YAlGeO5 [Pbam] | DD-RSH-CAM with spin-orbit coupling | computed DD-RSH-CAM minimum direct gap minus fundamental gap 0.00 eV
Sc₃Ga₂Ge₃ (021) [Cmcm, no. 63] | r2SCAN | electron work function 4.04 eV
KMgSb (001) [P4/nmm, no. 129] | r2SCAN | surface energy σ 0.15 J/m²
CsAgTe [Pmma] | r2SCAN+rVV10 | magnetic moment 0.00 μB/atom
wolframite-type MnMoO₄ | r2SCAN+rVV10 | formation energy -2.22 eV per atom [measured: MnMoO4 (C2/m): formation enthalpy = -284.8 kcal/mol (298 K, solution calorimetry)]
BaSiN2 [Cmce] | an estimate of Ce³⁺'s light (r2SCAN+U ΔSCF and a learned potential's force constants) | estimated Ce³⁺ Stokes shift 0.27 eV | estimated bandwidth of each component of the Ce³⁺ emission doublet at room temperature 208 meV
PaHfTc₂ [Fm-3m, no. 225] | r2SCAN | mean atomic volume 18.7 Å3/atom
DyCu₂Ge₂ (112) [I4/mmm, no. 139] | r2SCAN | electron work function 4.39 eV
Hf4ON [P21/c], (11-1) surface | r2SCAN+rVV10 | electron work function 3.59 eV
gamma-Sr₂GeSe₄ | an optimally tuned hybrid (PBE-based) | tuned fraction of short-range exact exchange 35.3 % | spread of the WF selected for tuning 2.37 Å²
Nb₂BeGe [P2₁/m, no. 11] | r2SCAN | elongation of the equilibrium morphology 1.03 | equilibrium morphology flatness 1 | percentage of total facet area from the dominant form in the equilibrium morphology 23 % | surface energy weighted by Wulff facet area fractions 2.45 J/m² | formation energy at a particle size of 5 nm -0.220 eV per atom | sphericity of the equilibrium crystal shape 0.94
InGa₅N₆ [P3m1, no. 156] | r2SCAN | magnetic moment 0.00 μB/atom
BiInSe [Pnma, no. 62] | HSE06 | computed band-gap energy 1.02 eV
cubic CdTe | the study of doping limits (r2SCAN, against HSE06's band edges) | p-type Fermi-level pinning energy above the valence-band maximum -0.24 eV | n-type dopability limit below the conduction-band minimum (CBM) -0.434 eV
Sc5Ge3 [P63/mcm] | r2SCAN | formation energy -0.92 eV per atom
PtSi₆₄ [R-3m, no. 166], Mg at an interstitial site | the study of a defect in HSE06 (with r2SCAN's lattice and size correction) | HSE06 donor charge transition level below the conduction band minimum 0.43 eV | HSE06 trap depth of the deepest defect level, relative to the nearest band edge 0.41 eV